Simulation summary

K3ScSi2O7 (P63/mmc), at 300 K
functional: r2SCAN
median free path (heat carriers): 2.6 nm
median lifetime (heat carriers): 1.0 ps